Simulation summary

PBEsol ΔSCF on r2SCAN+rVV10 geometries run on α-cristobalite SiO2(101) with 2.4 OSiMe3 and 2.4 OH per nm², C atom (in a molecule with no bond to the surface; bonded to 3 H and S) of intact adsorbed MeSO3H, coverage 0.61 per nm² (remark: its lab check passed, but had no case like this; one of several forms of this termination) finished: core-level C 1s binding energy (from the vacuum level of the adsorbate-free surface, calibrated to one measured line) = 290.82 eV
HSE06 ΔSCF on r2SCAN+rVV10 geometries run on hydroxyl-covered monoclinic HfO2(-111) with OH densities of 2.3 nm⁻² (terminal) and 2.3 nm⁻² (bridging), C atom (bonded to 2 H, N and C; one of 2 alike) of intact adsorbed HNEt2, coverage 0.76 per nm² (remark: its lab check passed, but had no case like this) finished: core-level C 1s binding energy (from the vacuum level of the adsorbate-free surface, calibrated to one measured line) = 290.77 eV